Compound	System	Functional	Remark	Result
SiH4* ⟶ SiH3* + H* on a 15.8 nm⁻² Si-precovered, Si-terminated PtSi(011) surface (b < a < c)	surface cell area 1.58 nm²	optB88-vdW//rev-vdW-DF2	not checked against measurements; the surface itself rearranges; the layer rearranges into a lower form than its reference; an adsorbed state may be short-lived; the search may have missed a lower arrangement of the layer	surface reaction energy ΔE, each adsorbate in its own cell -1.48 eV
decomposition of adsorbed Al(CH3)Cl2 to adsorbed AlCl2 and adsorbed CH3 on the Rh(100) surface	-	r2SCAN+rVV10//rev-vdW-DF2	this method puts whole depositions too far uphill	surface reaction energy ΔE, each adsorbate in its own cell -0.23 eV
Al2O3(0001) (α phase, bare surface)	ligand transfer O* + SO2Cl2 → O-SO2Cl* + Cl*, which hands Cl to a top Al atom (originally bonded to 3 O), 1.37 nm² surface cell	HSE06-D3(BJ)//r2SCAN+rVV10	not checked against measurements; includes a rearrangement of the surface	reaction energy from the separated reactants to the product -2.78 eV
the reaction RuCp(CO)2* → Ru(CO)2* + (Cp)* on Ru(10-11)	-	optB88-vdW//rev-vdW-DF2	this method puts whole depositions too far uphill	surface reaction energy ΔE, each adsorbate in its own cell -0.33 eV
the reaction HfH(NH)* → Hf(NH)* + H* on Hf/N-terminated HfN(100)	-	RPBE//rev-vdW-DF2	this method puts whole depositions too far uphill	surface reaction energy ΔE, each adsorbate in its own cell 0.70 eV
reaction Zr(MeCp)(CH3)* → Zr(MeCp)* + CH3* on Si-terminated ZrSi2(021) (axes c < a < b)	-	rev-vdW-DF2	this method puts whole depositions too far uphill	surface reaction energy ΔE, each adsorbate in its own cell -1.12 eV
SiH3CH3* → SiH2CH3* + H* on CoSi2(111), Si-terminated, 3.6 CO nm⁻² precoverage	surface cell area 1.12 nm²	optB88-vdW//rev-vdW-DF2	not checked against measurements	surface reaction energy ΔE, each adsorbate in its own cell -0.33 eV
the reaction CH3N* → CH3* + N* on Pt(111)	-	optB88-vdW//rev-vdW-DF2	not checked against measurements	surface reaction energy ΔE, each adsorbate in its own cell 0.42 eV
a-Si3N4 slab carrying 4.3 F and 4.3 NH per nm² of surface	etch step (*N)2(*NH)SiF + H2O(g) → (*N)2SiF(OH)···*NH2 (H2O adding across the Si-N back bond (to *NH)), reacting Si with initial Si–F 1.59 Å and Si–N 1.69, 1.80 and 1.84 Å, 1.16 nm² supercell	HSE06-D3(BJ)//r2SCAN+rVV10	not checked against measurements; its edge-sharing tetrahedra may be unusually reactive; one patch of a glass that a learned potential made; one site of one small amorphous model; other bonds change too; the surface is metastable, as it has a lower form	reaction energy from separated reactants to product -2.40 eV
CH2CH(CH)O(ads) → CHCH(CH)O(ads) + H(ads) on the Ir(100) surface	-	RPBE//rev-vdW-DF2	not checked against measurements	surface reaction energy ΔE, each adsorbate in its own cell -0.06 eV
amorphous SiO2 with 4.1 OH per nm²	reaction O-H* + O-SiMe2Cl* → (O)2SiMe2* + HCl (later ligand exchange; following O-H* + SiMe2Cl2 → O-SiMe2Cl* + HCl; the grafted Si is bonded to one O of the surface), 1.45 nm² cell	RPBE//r2SCAN+rVV10	not checked against measurements; one patch of a glass that a learned potential made	reaction energy to the separated products 0.36 eV; energy of reaction to the adsorbed products (desorption not included) 0.24 eV; desorption energy E_des (gaseous product) 0.12 eV
Au(111) whose terrace holds 0.9 F atoms per nm²	etch step *AuF + *F → AuF2(g) (the Au is an adatom, and takes F from the terrace), 1.16 nm² surface cell	r2SCAN+rVV10	not checked against measurements; the open-shell product is less sure	reaction energy to the separated products 2.49 eV; desorption energy of the product molecule 2.94 eV
the reaction CH3OH* → CH3* + OH* on Mo(110) precovered with 1.7 C6H6 per nm²	1.75 nm² cell	r2SCAN+rVV10//rev-vdW-DF2	not checked against measurements	surface reaction energy ΔE, each adsorbate in its own cell -2.08 eV
hydroxylated m-HfO2(-111), OH_t = 2.3 nm⁻² and OH_br = 2.3 nm⁻² (t = terminal, br = bridging)	reaction O-H* + SiMe3(NHSiMe3) → O-SiMe3* + SiMe3(NH2) (first ligand exchange), 1.31 nm² surface cell	ωB97M-V//r2SCAN+rVV10	not checked against measurements; other bonds change too	reaction energy from separated reactants to separated products -0.99 eV; ΔE_rxn from the separated reactants to the adsorbed products, prior to desorption -2.37 eV; desorption energy E_des (gaseous product) 1.38 eV
the reaction Si3H8* → SiH3SiH2SiH2* + H* on Si-terminated tetragonal MoSi2(112) precovered with 5.6 I per nm²	1.24 nm² cell	rev-vdW-DF2	not checked against measurements; the surface itself rearranges; the layer rearranges into a higher form than its reference, and a lower one may exist; the search may have missed a lower arrangement of the layer	surface reaction energy ΔE, each adsorbate in its own cell 0.00 eV
amorphous phosphosilicate with a 1:8 phosphorus-to-silicon atom ratio (represented by Si32P4O74)	reaction P-O + H2S → P-SH + H-O of one molecule with one P-O bond, minimum over the sampled bonds of this type	r2SCAN+rVV10	this method missed its lab check on reaction energies; the glass is a bond-switching model	ΔEr with respect to the isolated gas molecule and the empty glass host (exothermic if < 0) -0.16 eV